[r2SCAN+rVV10] TiO2 with a rutile-type crystal structure, (001) thin film, -2% in-plane biaxial strain, P42/mnm structure, parent rutile axes a ≤ b (remark: this method missed its lab check; r2SCAN+rVV10 missed a lab check of how strain shifts anatase's soft mode; undoped rutile TiO2 comes out much too soft): wavenumber of the soft transverse optical phonon polarised along a = 143 cm^-1, soft-mode wavenumber along b = 143 cm^-1, wavenumber of the soft transverse optical phonon polarised along c = 137 cm^-1, fraction of the a-axis ionic permittivity due to the soft mode = 0.96, b-axis soft-mode contribution normalized to the b-axis ionic dielectric constant = 0.96, fraction of the c-axis ionic permittivity due to the soft mode = 1
[RPBE//rev-vdW-DF2] adsorbed CCHCHC(C)C on Ru(10-15) (remark: the same calculation in rev-vdW-DF2 missed its lab check): formation energy ΔE_f with respect to gaseous CH4 and H2 = 8.47 eV
[DFT-r2SCAN] (Sr, Hf)-codoped w-GaN with Sr on 25% and Hf on 25% of cation sites, fully relaxed, single Ga24Sr12Hf12N48 SQS (remark: not checked against measurements): piezoelectric coupling coefficient k_t^2 = 9.5 %
[RPBE at r2SCAN's lattice] quartz (SiO2) (P3221), Ge_{Si}-H_{i} pair, C1 geometry, q = -1 (remark: the structure may be metastable in r2SCAN): H-O bond distance at the defect site = 0.992 angstrom, d(H···O) from the defect H to the closest acceptor it faces = 1.637 angstrom